First-principles data

Crystal	Space group	System	Functional	Remark	Result
ordered Ta0.5Nb0.5Al3	Cmmm	-	DFT-HSE06	doubtful: it includes the strain energy of another functional's geometry	total energy with respect to the P4/mmm-ordered phase -0.260 meV/atom
Fe2Co5Ni5	C2/m	+1% (010) biaxial strain	EAM (force field)	-	cell volume per atom 11 Å3/atom
Mg2HfZrN4	P2/m	-	rev-vdW-DF2	-	mh* (harmonic average over directions) 0.489 m_e
Cu2CrCl6	R3	-	optPBE-vdW	-	cell volume per atom 22 Å3/atom
C14H12Cl6Si2	P-1	+1.5% (001) biaxial strain	HSE06+D3	doubtful	mh* (harmonic average over directions) 4.939 m_e
Fe2V2O7	C2/c	-	DFT-PBEsol	-	mean density of states in a window of roughly ±0.4 eV centred on EF 0.460 states/eV per atom; spin polarisation in the vicinity of the Fermi level -97.71 %; maximum atom-resolved spin moment 3.323 Bohr magnetons
BePb4S5	R-3m	-	DFT-r2SCAN	-	theoretical density 7.034 g/cm³; avg. NN distance rNN 2.833 Å; lattice parameter along the a axis 4.006 Å; unit cell dimension c 50.85 Å; mean distance d_avg of the 6 nearest atoms from the Be site 2.589 Å
TiNbZn4	F-43m	-1.5% biaxial strain in the (001) plane	PET-MAD-S 1.6 (machine-learned potential)	-	total energy per atom referenced to zero strain 5.775 meV/atom; average in-plane normal stress (+ tensile, − compressive) -4.284 GPa
GaAl6Sb4As3	R3m	ε_biax = +3% in the (0001) plane, all other strains zero	DFT-HSE06	-	calculated E_gap 0.8 eV
Ti4NbCo5	P4/mmm	-	DFT-PBEsol	-	cell volume per atom 13 Å3/atom
Sr2Pd3CuBi4	P-4m2	-	DFT-r2SCAN	-	cell volume per atom 25 Å3/atom
iron monosilicide	P2_1/c	+1.6% uniaxial strain parallel to [100]	DFT-r2SCAN	-	maximum first-shell bond length around silicon 2.768 Å; average lateral strain -0.451 %
InRuO3	Pnma	on the lattice of YRuO3	PBEsol+DMFT	-	largest persistent d-electron local moment in the paramagnet 0.849 Bohr magnetons; instantaneous d-shell moment (maximum over sites) 1.397 Bohr magnetons; effective mass enhancement 3.277
BaMg2Hg3O6	C2/m	-	MACE-MPA-0 (machine-learned potential)	-	ΔEf -1.6 eV/atom
NbNiSi	Imm2	-	vdW-DF-cx	-	mean density of states in a window of roughly ±0.2 eV centred on EF 0.484 states/eV per atom
SnGeSeTe	R3m	-	DFT-HSE06	-	calculated E_gap 0.4 eV